low-density amorphous InGaZnO4 (5.53 g/cm³), O atom (bonded to 3 In and 1 Zn; 2.96 Å from the defect) at an O vacancy holding one H (charge +1; as H on metal; the missing O was bonded to 3 In and 1 Ga; nearest metals Ga at 1.9 Å, In at 2.3 Å, In at 2.4 Å, In at 2.5 Å and In at 3.0 Å)
functional: DFT-r2SCAN
remark: not checked against measurements; a learned potential made the glass; without the cell's charged background, about 0.2 eV higher per unit of positive charge; with the core hole its sign may differ
initial-state ΔBE(O 1s) vs. the O mean in the defect-free film: 0.58 eV
change in the atom's initial-state O 1s binding energy on introducing the defect: 0.17 eV